Computed values

r2SCAN predicts that an O atom (bonded to 2 Ga and 1 Zn at 1.81 to 1.96 Å) (the lower in coupling of 2 such) in low-density amorphous InGaZnO4 (4.75 g/cm³) (defect-free, quenched sample 5) (remark: such values missed their lab check; a learned potential made the glass; the sign means little, as η is near 1) has a nuclear quadrupole coupling constant C_Q of ¹⁷O of 4.93 MHz and a quadrupole asymmetry parameter η of 0.96.